First-principles data

We ran rev-vdW-DF2 on BC adsorbed on Si-terminated t-MoSi2(112) (remark: this method missed its lab check) and found that its E_form (ref. BH3(g), CH4(g), H2(g)) is 0.86 eV.